Au(111) on β-NaFeO2-structured MgSiN2(010) by r²SCAN+rVV10 => equilibrium interfacial distance d0 2.14 Å
Sr(001) on C(001) (diamond type) by r²SCAN+rVV10 => equilibrium interfacial distance d0 1.81 Å
Sc(0001) on BN(0001) (layered boron nitride structure) by r²SCAN+rVV10 => equilibrium interfacial distance d0 1.77 Å
Sn(100) on zircon-structured YPO4(100) by r²SCAN+rVV10 => equilibrium interfacial distance d0 2.45 Å
Pd(001) on Sr-terminated orthorhombic perovskite-structured SrZrO3(101) by r²SCAN+rVV10 => equilibrium interfacial distance d0 2.31 Å
Cd(0001) on SrSnO3(001) (orthorhombic perovskite structure) by r²SCAN+rVV10 => equilibrium interfacial distance d0 2.33 Å
Ta(110) on V-terminated 211 MAX-structured V2AlC(0001) by r²SCAN+rVV10 => equilibrium interfacial distance d0 2.30 Å
Al3Sc(111) on Ta-terminated TaN(0001) (tungsten carbide type) by r²SCAN+rVV10 => equilibrium interfacial distance d0 2.35 Å
Rh(001) on molybdite-structured MoO3(100) by r²SCAN+rVV10 => equilibrium interfacial distance d0 1.67 Å
Ag(001) on paratellurite-structured TeO2(101) by r²SCAN+rVV10 => equilibrium interfacial distance d0 2.31 Å
Cu(001) on Ta2O5(100) (B-type pentoxide structure) by r²SCAN+rVV10 => equilibrium interfacial distance d0 1.92 Å
RuAl(110) on rhombohedral trifluoride-structured AlF3(01−12) by r²SCAN+rVV10 => equilibrium interfacial distance d0 2.15 Å
Sn(100) on bixbyite-structured Sc2O3(110) by r²SCAN+rVV10 => equilibrium interfacial distance d0 2.31 Å
Ir(111) on wolframite-structured InTaO4(010) by r²SCAN+rVV10 => equilibrium interfacial distance d0 2.01 Å
Pd(001) on Al2O3(01−12) (corundum type) by r²SCAN+rVV10 => equilibrium interfacial distance d0 2.05 Å
Au(111) on ZrO2(001) (tetragonal zirconia structure) by r²SCAN+rVV10 => equilibrium interfacial distance d0 2.57 Å